Formula	Symmetry	Case	Method	Result
trigonal Sn2Rh2YMg	P-3m1, No. 164	-	PBEsol+DMFT	largest lasting moment of a d shell in the paramagnet 0.032 μB; largest instantaneous moment of a d shell 1.103 μB; mass enhancement of the quasiparticles 1.060
trigonal Al2CrTa3C2	P3m1, No. 156	+2% biaxial strain in the (0001) plane	PBEsol+DMFT	largest lasting moment of a d shell in the paramagnet 0.429 μB; largest instantaneous moment of a d shell 2.015 μB; mass enhancement of the quasiparticles 1.204
monoclinic Pt3Ru5	C2/m, No. 12	on the lattice of Fe5Pt3	PBEsol+DMFT	largest lasting moment of a d shell in the paramagnet 0.129 μB; largest instantaneous moment of a d shell 1.575 μB; mass enhancement of the quasiparticles 1.163
Heusler Co2FeGe	-	+1% biaxial strain in the (001) plane	PBEsol+DMFT	largest lasting moment of a d shell in the paramagnet 2.534 μB; largest instantaneous moment of a d shell 2.732 μB